Q: What does HSE06 on r²SCAN geometries give for a Zn atom (bonded to 5 O; 2.41 Å from the defect) at interstitial H (charge -1; as a hydroxyl; nearest metals Zn at 2.4 Å, Ga at 2.4 Å, In at 2.6 Å, In at 2.8 Å and Zn at 3.0 Å) in amorphous oxide with a metal composition of In:Ga:Zn = 2:1:3 (remark: such values missed their lab check; a learned potential made the glass; metals trap two of the electrons, and in HSE06 such forms are almost never as stable as charge +1; the sign means little, as η is near 1)?
A: The quadrupole coupling C_Q of ⁶⁷Zn is -26.1 MHz.

Task: estimate the LAK on r²SCAN geometries result for a Zn atom (neighbours O at 1.87, 1.92, 1.96 and 2.21 Å; nearest metal Zn at 2.60 Å; 2.49 Å from the defect) at an O vacancy (charge +2; the missing O was bonded to 1 In and 2 Zn; nearest metals In at 2.2 Å, Zn at 2.3 Å, Zn at 2.5 Å, In at 3.2 Å and In at 3.7 Å) in amorphous ternary oxide containing indium and zinc in a mole ratio of 5 to 1 (remark: such values missed their lab check; a learned potential made the glass).
Answer: quadrupole coupling C_Q of ⁶⁷Zn 35.2 MHz and field-gradient asymmetry η 0.80

Q: What does r2SCAN meta-GGA give for a Zn atom (bonded to 4 O; 2.13 Å from the defect) at an O vacancy (charge +2; the missing O was bonded to 1 Ga and 3 Zn; nearest metals Zn at 2.0 Å, Zn at 2.1 Å, Zn at 2.1 Å, Ga at 2.5 Å and Zn at 3.2 Å) in amorphous oxide with a metal composition of In:Ga:Zn = 1:3:6 (remark: such values missed their lab check; a learned potential made the glass)?
A: The quadrupole coupling C_Q of ⁶⁷Zn is -12.7 MHz and the field-gradient asymmetry η is 0.77.

Task: estimate the HSE06 on r²SCAN geometries result for a Zn atom (bonded to 4 O; 3.81 Å from the defect) at an O vacancy holding one H (charge +1; as H on metal; the missing O was bonded to 4 Zn; nearest metals Zn at 1.6 Å, Zn at 2.0 Å, Zn at 2.1 Å, Zn at 2.9 Å and Zn at 3.5 Å) in amorphous ternary oxide containing gallium and zinc in a mole ratio of 1 to 5 (remark: such values missed their lab check; a learned potential made the glass).
Answer: quadrupole coupling C_Q of ⁶⁷Zn 28.5 MHz

Task: estimate the LAK on r²SCAN geometries result for a Zn atom (bonded to 4 O at 1.99 to 2.04 Å) in amorphous ternary oxide containing indium and zinc in a mole ratio of 1 to 2 (defect-free quenched configuration #3) (remark: such values missed their lab check; a learned potential made the glass).
Answer: quadrupole coupling C_Q of ⁶⁷Zn -18.9 MHz

Task: estimate the LAK on r²SCAN geometries result for a Zn atom (bonded to 4 O; 2.94 Å from the defect) at interstitial H (charge -1; as a hydroxyl; nearest metals In at 2.6 Å, Zn at 2.7 Å, In at 2.7 Å, Zn at 2.9 Å and Zn at 2.9 Å) in amorphous ternary oxide containing indium and zinc in a mole ratio of 1 to 3 (remark: such values missed their lab check; a learned potential made the glass; it may ionize in a larger cell; metals trap two of the electrons, and in HSE06 such forms are almost never as stable as charge +1; includes a lasting rearrangement of the glass).
Answer: quadrupole coupling C_Q of ⁶⁷Zn -20.4 MHz

Q: What does LAK on r²SCAN geometries give for a Zn atom (bonded to 4 O; 3.54 Å from the defect) at an O vacancy holding one H (charge +1; as H on metal; the missing O was bonded to 1 In and 3 Zn; nearest metals Zn at 2.0 Å, In at 2.2 Å, Zn at 2.3 Å, In at 3.0 Å and Zn at 3.1 Å) in amorphous ternary oxide containing indium and zinc in a mole ratio of 1 to 1 (remark: such values missed their lab check; a learned potential made the glass; includes a lasting rearrangement of the glass)?
A: The quadrupole coupling C_Q of ⁶⁷Zn is -31.0 MHz.

Task: estimate the r2SCAN meta-GGA result for a Zn atom (bonded to 4 O; 2.49 Å from the defect) at interstitial H (charge -1; as a hydroxyl; nearest metals Zn at 2.5 Å, Zn at 2.6 Å, In at 2.8 Å, Ga at 2.9 Å and Zn at 3.1 Å) in underdense amorphous InGaZnO4 of density 5.24 g/cm³ (remark: such values missed their lab check; a learned potential made the glass; the structure isn't a minimum in HSE06; metals trap two of the electrons, and in HSE06 such forms are almost never as stable as charge +1).
Answer: quadrupole coupling C_Q of ⁶⁷Zn -23.3 MHz and field-gradient asymmetry η 0.71